First-principles data

cyclo[CH2CH2CH2CH2CH2]* ⟶ cyclo[CH2CH2CH2CH2CH]* + H* on NiAl(100) with Al termination | harmonic transition-state theory on RPBE//rev-vdW-DF2 (remark: the reactant is unbound in this method, so this means little) | log10 of the forward rate constant in s⁻¹ at 200 °C: 2.2 | log10 of the forward rate constant in s⁻¹ at 300 °C: 3.8 | log10 of the forward rate constant in s⁻¹ at 400 °C: 5.0
reactant complex of the gas-phase abstraction Ni(tmeda)Cl2 + O → Ni(CH3N(CH3)CH2CHN(CH3)CH3)Cl2 + OH, triplet; tmeda: tetramethylethylenediamine | ωB97M-V//ωB97X-D3(BJ) (remark: not checked against measurements) | ΔH_298 with respect to the isolated reactants: -62.2 kJ mol⁻¹
amorphous ternary oxide containing indium and zinc in a mole ratio of 5 to 1, O atom (bonded to 3 In and 1 Zn; 2.93 Å from the defect) at interstitial H (charge -1; as H on metal; nearest metals In at 1.9 Å, In at 2.0 Å, Zn at 2.7 Å, In at 3.2 Å and In at 3.4 Å) | DFT (r2SCAN) (remark: such values missed their lab check; a learned potential made the glass; usually not the lowest form at this charge) | NQCC C_Q for ¹⁷O: 3.70 MHz | electric-field-gradient (EFG) asymmetry η: 0.35
monoclinic HfO2 (space group P21/c), Lu on Hf's site, charge 0, spin 1/2, about C1 symmetry, nucleus: Hf with 7 O at 2.04 to 2.20 Å, 2.11 Å from the atom with the most spin | r2SCAN on HSE06 geometries (remark: a lower, rearranged state exists; the isotropic part lacks core polarization) | isotropic hyperfine coupling constant of ¹⁷⁷Hf: -18.1 MHz | ¹⁷⁷Hf anisotropic hyperfine parameter b (A∥ = a + 2b): -0.61 MHz
bilayer of H-MoSTe (Te-Mo-S from the bottom) on H-MoSTe (S-Mo-Te from the bottom) midway between AbA BcB and AbA CaC stacking, stacking order: bottom → top, anions: uppercase | rev-vdW-DF2 (remark: not checked against measurements; sensitive to the choice of valence shells) | ΔE relative to AbA BcB stacking: 15.08 meV per unit cell | interlayer distance between facing atomic planes: 3.716 angstrom
hydroxylated wurtzite ZnO(0001), OH_br density = 5.6 nm⁻² (br = bridging), reaction OH* + H2S → SH* + H2O (surface group's replacement), 1.08 nm² surface cell | ωB97M-V//r2SCAN+rVV10 (remark: not checked against measurements; the polar slab has an unscreened field; the product isn't quite the equation's) | energy of the adsorbed products relative to the separated reactants, before desorption: -1.64 eV
YAG (yttrium aluminium garnet) (space group Ia-3d, cubic), substitutional Be on the Y site (BeY) | hybrid DFT (HSE06) (remark: not checked against measurements) | emission linewidth at room temperature for electron capture by the 0 charge state: 0.77 eV
Al(C2H5)2Cl* on Al-terminated Ni2Al3(10-11) | optB88-vdW//rev-vdW-DF2 (remark: the same calculation in rev-vdW-DF2 missed its lab check on binding energies) | adsorption Gibbs free energy ΔG_ads(T, p) at T = 200 °C and p = 10 Pa, harmonic approximation: -0.66 eV | adsorption Gibbs free energy ΔG_ads(T, p) at T = 300 °C and p = 10 Pa, harmonic approximation: -0.39 eV | adsorption Gibbs free energy ΔG_ads(T, p) at T = 400 °C and p = 10 Pa, harmonic approximation: -0.13 eV
amorphous Ga-Zn oxide (Ga:Zn = 5:1), Ga atom (bonded to 4 O at 1.82 to 1.90 Å) (the lower in coupling of 2 such), defect-free, quenched sample 5 | DFT (r2SCAN) (remark: such values missed their lab check; a learned potential made the glass) | ⁷¹Ga quadrupole coupling constant (C_Q): -12.2 MHz | electric-field-gradient (EFG) asymmetry η: 0.38
niobium disilicide (space group P6222, hexagonal), Nb vacancy hopping, host-atom diffusion | DFT (r2SCAN) | defect-induced volume change upon relaxation, lowest-energy state: -4.5 Å³ | saddle-point relaxation volume: 4.7 Å³
initially bare 4H-SiC(11-20), after adsorbing 14.9 H per nm², 1.07 nm² cell | r2SCAN+rVV10 | no. of broken back bonds (whole cell): 0
polar o-HfO2 with 6.25% of the cations replaced by Tm and 1.56% of the O sites left vacant as compensation, zero stress, single Hf30Tm2O63 SQS, homogeneous polarization switching via the tetragonal phase | HSE06 on r2SCAN+rVV10 geometries (remark: not checked against measurements; the tetragonal structure is distorted) | ferroelectric switching barrier: 60.6 meV per formula unit
amorphous ternary oxide containing indium and gallium in a mole ratio of 3 to 1, O atom (neighbours Ga at 1.91 Å (which has 4 O), Ga at 2.07 Å (5 O), In at 2.23 Å (5 O), In at 2.24 Å (7 O)), no defects, quench #5, broadening = 1 eV, energy calibrated to expt. ZnO peak | r2SCAN with half a core hole (remark: such values missed their lab check; a learned potential made the glass) | onset energy of the oxygen K-edge NEXAFS spectrum at the 0.25 Mb level: 532.30 eV | E_centroid (O K-edge XAS, 528–548 eV): 538.77 eV | O K-edge XANES peak energy (peak 1 of 2): 534.2 eV | O K-edge XAS peak position (peak 2 of 2): 540.4 eV
ZrO2 (space group Pca21), polar orthorhombic structure, axes b < c < a, in tension along [100], other stresses relaxed | DFT (r2SCAN) | Young's modulus E in the linear elastic regime: 299 GPa
reaction Ru(chd)(CO)3* → Ru(CO)3* + chd* on Ru(10-15) precovered with 5.9 NH per nm², 1.69 nm² cell, chd: 1,3-cyclohexadiene | RPBE//rev-vdW-DF2 (remark: the layer rearranges into a higher form than its reference, and a lower one may exist; an adsorbed state may be short-lived; the search may have missed a lower arrangement of the layer; DFT didn't follow the whole path) | activation energy from the adsorbed reactant: 1.99 eV
In0.5Ga0.5As(110) surface carrying 8.2 adsorbed chlorine atoms per nm², with no adsorbates beforehand, 1.46 nm² surface cell | r2SCAN+rVV10 (remark: a rebuilt layer, which a real surface needn't reach; the alloy is an ordered stand-in) | pre-modification mean Bader charge of surface In that becomes bonded to 1 added Cl: 0.79 e | post-modification mean Bader charge of surface In bound to 1 added Cl: 0.97 e | starting mean length of the surviving In–As back bonds at surface In to which 1 added Cl will be bonded: 2.637 angstrom | mean bond distance from surface In carrying 1 added Cl to its back-bonded As neighbors, intact bonds, after modification: 2.610 angstrom